Simulation summary

Within DFT-PBEsol, the hexagonal GaVO3 (10-10) surface (P63/mmc) (5.5 Å thin film) is found to have an electronic DOS in a window of about ±0.2 eV centered on the Fermi energy of 0.209 states/eV per atom, a near-EF spin polarization of 99.90 % and a maximum local spin moment of 1.545 Bohr magnetons.

Within MACE-MPA-0 (machine-learned potential), monoclinic Pd5Pt2Fe2 (C2/m) is found to have a Voigt–Reuss–Hill shear modulus of 65.20 GPa, a Young's modulus E in the Hill approximation of 174.7 GPa, a Poisson's ratio from the Hill-averaged bulk and shear moduli of 0.340, a polycrystalline longitudinal sound velocity of 4.574 km/s, a polycrystalline transverse sound velocity of 2.254 km/s and an elastic Debye temperature θD of 306.4 K.

Within DFT-HSE06, monoclinic KCsO (C2/m) is found to have a computed Eg^dir of 1.702 eV.

Within r2SCAN+D3(BJ), In2TeSe (P2/m) is found to have an atomic volume of 33.0 Å^3/atom.

Within optB88-vdW, Mo substituting for Nb in NbNi5 (F-43m) (1 in 4) is found to have an electronic DOS in a window of about ±0.4 eV centered on the Fermi energy of 0.896 states/eV per atom.

Within DFT-HSE06, the monoclinic Mo8WNb2 (001) surface (C2/m) (6.8 Å thin film) is found to have a work function Φ of 3.55 eV.

monoclinic RuTl2Cl2Br4 (C2/m) was studied in DFT-PBEsol, where its atomic volume equals 27.0 Å^3/atom.

An In_{Zn} center (site 3 of 3) in tetragonal ordered Mg0.25Zn0.75Cu (P4/mmm) (substitution level 1/12) was studied in DFT-HSE06, where its substitution energy equals 0.24 eV.

orthorhombic Ni2Fe3 (Pmna) was studied in PET-OMat-S (machine-learned potential), where its Voigt–Reuss–Hill shear modulus equals 59.94 GPa, its Young's modulus E in the Hill approximation equals 161.1 GPa, its Poisson's ratio from the Hill-averaged bulk and shear moduli equals 0.344, its polycrystalline longitudinal sound velocity equals 5.511 km/s, its polycrystalline transverse sound velocity equals 2.688 km/s and its elastic Debye temperature θD equals 399.4 K. In experiments on Fe0.60Ni0.40 (alloy, Fm-3m), the shear modulus is 72 GPa (paramagnetic-state modulus).

Within DFT-r2SCAN, a Sb_{Si} center in tetragonal AlCaSi (I41md) (substitution level 1/10) is found to have an a-axis lattice constant of 4.263 Å, a c lattice constant of 14.78 Å, an average distance from the dopant site to its 3 nearest neighbors of 2.645 Å and a ΔV/V (per-atom volumes) of 1.753 %.

A neutral Ti-on-Hf antisite in HfTiZn2 (P4/mmm) (32-atom cell, from the pure elements) was studied in PET-OMat-S (machine-learned potential), where its ΔEf equals 0.07 eV.

Within DFT-r2SCAN, a neutral V_{C} center in rhombohedral Sc3C (R-3m) (36-site supercell, μ_Sc at the Sc-rich limit) is found to have a ΔEf of 0.22 eV.

the orthorhombic Mo4W3Ta (100) surface (Immm) (7.9 Å thin film) was studied in DFT-r2SCAN, where its electronic DOS in a window of about ±0.2 eV centered on the Fermi energy equals 0.850 states/eV per atom.

Within rVV10, a Bi_{W} center (next to 1 S and 5 Se) in triclinic W3TaS3Se5 (P1) (substitution level 1/6) is found to have a substitution energy of 4.51 eV.

Cs2Ti2Te3Se (P1) was studied in DFT-PBEsol, where its polycrystalline longitudinal sound velocity equals 2.178 km/s, its polycrystalline transverse sound velocity equals 1.164 km/s and its elastic Debye temperature θD equals 114.6 K.

Within DFT (LDA), an Al_{Ga} center in cubic GaCuGe (F-43m) (substitution level 1/8) is found to have an electronic DOS in a window of about ±0.4 eV centered on the Fermi energy of 0.324 states/eV per atom.

Within GAM, CuGe2P3 (Cc) (remark: doubtful: it includes the strain energy of another functional's geometry) is found to have an enthalpy of formation of -0.01 eV/atom.

orthorhombic ordered Hg0.6Zn0.4Se0.2Te0.8 (Imm2) was studied in r2SCAN+D4 (remark: doubtful: it includes the strain energy of another functional's geometry), where its enthalpy of formation equals -0.34 eV/atom.

the alpha-VSr2O4 (001) surface (I4/mmm) (18.9 Å thin film) was studied in rev-vdW-DF2, where its electronic DOS in a window of about ±0.2 eV centered on the Fermi energy equals 0.362 states/eV per atom and its near-EF spin polarization equals 83.75 %.

The (001) surface of SnS (P4/nmm) (11.8 Å film) was studied in HISS, where its EA equals 3.26 eV. In experiments on SnS (Pnma), the electron affinity is 3.65 eV (single crystal, 300 K, XPS and IPES).

Within PBEsol+DMFT, Cr substituting for Mn in Cu2Sb-type MnAlGe (P4/nmm) (1 in 8) is found to have a largest local d moment surviving at long times in the paramagnet of 2.182 Bohr magnetons and a max. instantaneous d moment of 2.716 Bohr magnetons.

The (110) surface of PtAuAg2 (Pmm2) (6.9 Å film) was studied in vdW-DF-cx, where its electronic DOS in a window of about ±0.2 eV centered on the Fermi energy equals 0.347 states/eV per atom.

the monoclinic Sn2Pd3Au2 (100) surface (C2/m) (9.0 Å thin film) was studied in DFT-HSE06 (remark: doubtful: it includes the strain energy of another functional's geometry), where its γ_surf equals 1.16 J/m^2.

Within EAM (force field), the rhombohedral CuAu3 (10-10) surface (R-3m) (8.2 Å thin film) is found to have a γ_surf of 1.42 J/m^2.